compound, case, functional, remark, result
"absorbed moisture (a single H2O, molecular or as two -OH groups) in amorphous indium-gallium-zinc oxide with a metal atom ratio of 1:1:4", "at a site beside a void where it rests at charge 0 as two hydroxyls, with O bonded to Ga at 1.88 Å, Zn at 2.04 Å, Zn at 2.30 Å, and O bonded to Zn at 1.93 Å, Zn at 1.99 Å, Fermi level at the conduction band minimum, against water vapour", HISS, "a learned potential made the glass; not checked against measurements, and a related check on crystals missed; without dispersion; one site in one model", "E_form, charge state 0 -0.88 eV"
interstitial H near the interface of amorphous Hf0.5Zr0.5O2 on amorphous SiO2, "4.5 Å into the amorphous Hf0.5Zr0.5O2 from interface 1, bonded to 1 O at charge +2, bonded to 1 Hf + 1 Zr at charge -2, Fermi level at the VBM of amorphous Hf0.5Zr0.5O2, against H2 molecules", r2SCAN meta-GGA, "one site in one model; the H stays a proton, with its electrons on the stack's own atoms; not checked against measurements", E_form(q = 0) 1.67 eV
CH2CH adsorbed on the Al/Rh-terminated RhAl(110) surface, -, r2SCAN+rVV10//rev-vdW-DF2, the same calculation in rev-vdW-DF2 missed its lab check, ΔEf [CH4(g)/H2(g) reference] 2.16 eV
oxygen vacancy near the interface of a HfO2/SiO2 bilayer on (001)-oriented Si0.5Ge0.5 strained to the lattice parameter of Si, "2.2 Å into the amorphous SiO2 from interface 1, the upper (001) face of Si0.5Ge0.5 against SiO2, at a site bonded to 2 Si, Fermi level at the VBM of Si0.5Ge0.5, against O2 molecules", HISS, one site in one model; not checked against measurements, E_form(q = 0) 5.86 eV
RuCl(CO)3 on the Al-terminated (100) surface of RuAl, -, r2SCAN+rVV10//rev-vdW-DF2, "the same calculation in rev-vdW-DF2 missed its lab check; some starts fell apart, so it may be short-lived", "formation energy relative to Ru(s), CH4(g), H2O(g), HCl(g) and H2(g) 3.43 eV"
star-C4 adsorbed on Al/Ni-terminated NiAl(110), star-C4: three bare carbon atoms around a fourth, optB88-vdW//rev-vdW-DF2, the same calculation in rev-vdW-DF2 missed its lab check, ΔEf [CH4(g)/H2(g) reference] 9.36 eV
CCO on the (111) surface of copper, -, r2SCAN+rVV10//rev-vdW-DF2, the same calculation in rev-vdW-DF2 missed its lab check, "formation energy referenced to gas-phase CH4, H2O and H2 4.00 eV"
N2_i molecule in a-In-Ga-Zn-O at an In:Ga:Zn atomic ratio of 2:2:1, "at a site beside a void where it rests at charge 0 as an N2 molecule, with N bonded to no metal, and N bonded to no metal, Fermi level at the conduction band minimum, against N2 gas", HSE06 (relaxed in HSE06), a learned potential made the glass; not checked against measurements; without dispersion; one site in one model, "E_form, charge state 0 0.34 eV"
interstitial Cl in a non-crystalline In-Ga-Zn mixed oxide (In:Ga:Zn = 2:1:2 by moles of metal), "at a site where it rests at charge -1 as a chloride ion, with Cl bonded to Zn at 2.45 Å, In at 2.58 Å, Zn at 2.63 Å, In at 2.76 Å, Fermi level at the conduction band minimum, against ½Cl2", HSE06 hybrid DFT, a learned potential made the glass; not checked against measurements; one site in one model, "E_form, charge state -1 -0.40 eV"
interstitial O in amorphous InGaZnO4 (cooled at 270 K/ps), "at a site where it rests at charge 0 as a peroxide ion, with O bonded to Ga at 2.05 Å, and O bonded to Zn at 1.98 Å, In at 2.28 Å, In at 2.29 Å, Fermi level at the conduction band minimum, against ½O2", r2SCAN meta-GGA, "a learned potential made the glass; not checked against measurements, and a related check on crystals missed; one site in one model", "E_form, charge state 0 1.05 eV"
CH3C(CH3)N adsorbed on Mo(321), -, optB88-vdW//rev-vdW-DF2, the same calculation in rev-vdW-DF2 missed its lab check, "formation energy referenced to gas-phase CH4, NH3 and H2 0.75 eV"
cyclo[C(CH(CH2)2)CHCC(CH3)(O)CHCH] adsorbate on the (10-15) surface of ruthenium, -, optB88-vdW//rev-vdW-DF2, the same calculation in rev-vdW-DF2 missed its lab check, "formation energy referenced to gas-phase CH4, H2O and H2 7.88 eV"
Ti(NH)I4 adsorbed on the N/Ti-terminated TiN(100) surface, -, rev-vdW-DF2, this method missed its lab check, "formation energy referenced to solid Ti and gas-phase HI, NH3 and H2 -8.08 eV"
Ru(CH3C(O)CC(CH3)O)(acac)(CO)2 adsorbed on Ru/Si-terminated CsCl-type RuSi(110), acac: acetylacetonate, RPBE//rev-vdW-DF2, the same calculation in rev-vdW-DF2 missed its lab check, "formation energy referenced to solid Ru and gas-phase CH4, H2O and H2 18.04 eV"
RhCl(CO) adsorbed on Rh(111) precovered with 6.0 N per nm², 1.01 nm² cell, rev-vdW-DF2, this method missed its lab check on clean surfaces; the layer has a lower arrangement that the search missed, "formation energy relative to Rh(s), CH4(g), H2O(g), HCl(g) and H2(g) 1.12 eV; adsorption energy relative to that on the clean surface (positive = destabilized) 0.70 eV"
Ir(cyclo[C(CH2)CHCHCHCH])(chd) adsorbed on Ir(111), "chd: 1,3-cyclohexadiene", RPBE//rev-vdW-DF2, the same calculation in rev-vdW-DF2 missed its lab check, "formation energy relative to Ir(s), CH4(g) and H2(g) 14.22 eV"
Cl on O's site in amorphous Ga-Zn oxide (Ga:Zn = 1:5), "at an O site originally bonded to Ga at 1.82 Å, Ga at 1.84 Å, Zn at 1.98 Å, Fermi level at the conduction band minimum, against ½Cl2 and ½O2", HSE06 hybrid DFT, "a learned potential made the glass; not checked against measurements; one site in one model; the ion has left its site, so it's more like an interstitial near a neutral vacancy", "E_form, charge state -1 1.89 eV"
nitrogen incorporated in place of oxygen in an amorphous In-Ga-O network (In-to-Ga ratio of 3 to 1), "at an O site originally bonded to Ga at 1.85 Å, In at 2.17 Å, In at 2.31 Å, In at 2.32 Å, Fermi level at the conduction band minimum, against ½N2 and ½O2", HSE06 (relaxed in HSE06), "a learned potential made the glass; not checked against measurements, and a related check on crystals missed; one site in one model; includes a lasting rearrangement of the glass", "E_form, charge state +1 5.13 eV"
vacant O site near the boundary between non-crystalline Al2O3 and non-crystalline In3GaZn2O8, "1.1 Å into the amorphous In3GaZn2O8 from interface 1, at a site bonded to 1 Ga + 1 In + 1 Zn, Fermi level at the VBM of amorphous In3GaZn2O8, against O2 molecules", HSE06 hybrid DFT, one site in one model; a lower structure may be missing; not checked against measurements, E_form(q = +2) -2.40 eV
oxygen vacancy in amorphous In–Ga–O (In:Ga = 1:1), "mean over 10 sites with 1 In + 2 Ga around the O site, Fermi level at the conduction band minimum, against ½O2", HSE06 hybrid DFT, a learned potential made the glass; not checked against measurements, "E_form, charge state +2 2.88 eV"
atomic N adsorbate on the Mo5Si3(110) surface with Si termination, -, optB88-vdW//rev-vdW-DF2, the same calculation in rev-vdW-DF2 missed its lab check, ΔEf [NH3(g)/H2(g) reference] -0.21 eV
TaNCl4 adsorbed on N-terminated ε-TaN(10-11), -, optB88-vdW//rev-vdW-DF2, "the same calculation in rev-vdW-DF2 missed its lab check; some starts fell apart, so it may be short-lived", "formation energy referenced to solid Ta and gas-phase HCl, NH3 and H2 -7.70 eV"
"CH2NH2* on the Si-terminated RhSi(011) surface (MnP structure type, axes b < a < c)", -, RPBE//rev-vdW-DF2, the same calculation in rev-vdW-DF2 missed its lab check, "formation energy referenced to gas-phase CH4, NH3 and H2 1.22 eV"
F on O's site in amorphous In-Ga-Zn oxide (In:Ga:Zn = 2:1:1), "at an O site originally bonded to Zn at 1.98 Å, In at 2.07 Å, In at 2.15 Å, In at 2.28 Å, Fermi level at the conduction band minimum, against ½F2 and ½O2", r2SCAN meta-GGA, a learned potential made the glass; not checked against measurements; one site in one model, "E_form, charge state +1 -1.49 eV"
CHCCH on the Si-terminated (111) surface of CoSi2, -, optB88-vdW//rev-vdW-DF2, the same calculation in rev-vdW-DF2 missed its lab check, ΔEf [CH4(g)/H2(g) reference] 4.26 eV
vacant O site near the boundary between non-crystalline ZrO2 and non-crystalline Al2O3, "5.6 Å into the amorphous ZrO2 from interface 2, at a site bonded to 3 Zr, Fermi level at the VBM of amorphous ZrO2, against O2 molecules", r2SCAN meta-GGA, one site in one model; a nearby site is lower; a lower state of another sort isn't counted; not checked against measurements, E_form(q = +1) 3.25 eV
SiI2N(C(CH3)(NCH3))(CH3) adsorbed on Sc/Si-terminated ScSi(010) (axes c < a < b), -, r2SCAN+rVV10//rev-vdW-DF2, "the same calculation in rev-vdW-DF2 missed its lab check; the program warned about an electronic state; some starts fell apart, so it may be short-lived", "formation energy relative to CH4(g), NH3(g), SiH4(g), HI(g) and H2(g) 0.77 eV"
ring-C6 adsorbed on Ni/Si-terminated NiSi(111), ring-C6: a ring of bare carbon atoms, optB88-vdW//rev-vdW-DF2, the same calculation in rev-vdW-DF2 missed its lab check; the surface itself rearranges, ΔEf [CH4(g)/H2(g) reference] 10.50 eV
Si vacancy near the interface of SiO2 on 4H-SiC(11-20), "6.8 Å into the 4H-SiC from interface 2, at a site bonded to 4 C, Fermi level at the VBM of 4H-SiC, against Si", HSE06 hybrid DFT, one site in one model; the defect moves or rebonds away from this site; not checked against measurements, E_form(q = +2) 4.03 eV; E_form(q = +1) 5.36 eV; E_form(q = 0) 7.38 eV
CH3C(CH)N on the (111) surface of nickel, -, rev-vdW-DF2, this method missed its lab check, "formation energy referenced to gas-phase CH4, NH3 and H2 2.92 eV"
interstitial O in a non-crystalline In-Ga-Zn mixed oxide (In:Ga:Zn = 2:3:1 by moles of metal), "at a site where it rests at charge 0 as a peroxide ion, with O bonded to Ga at 1.93 Å, Ga at 1.96 Å, and O bonded to Ga at 2.00 Å, Ga at 2.07 Å, Fermi level at the conduction band minimum, against ½O2", DD-PBE0, "a learned potential made the glass; not checked against measurements, and a related check on crystals missed; a single hole may be bound too weakly; one site in one model; includes a lasting rearrangement of the glass", "E_form, charge state -1 0.29 eV"
O vacancy near the SiO2/polar-GaN interfaces, "1.4 Å into the amorphous SiO2 from interface 2, the N face, (000-1), of GaN against SiO2, at a site bonded to 2 Si, Fermi level at the VBM of GaN, against O2 molecules", HISS, one site in one model; not checked against measurements, E_form(q = +1) 3.69 eV; E_form(q = 0) 5.24 eV